## C-type scandium(III) oxide, gap: HSE06, wavelength: 589, thickness: 500
r2SCAN with independent particles and HSE06's gap, at 589 nm results
real part of the refractive index at 589 nm (provided the direct gap exceeds the photon energy): 2.011
refractive-index anisotropy Δn at 589 nm (when below the direct energy gap): 0.000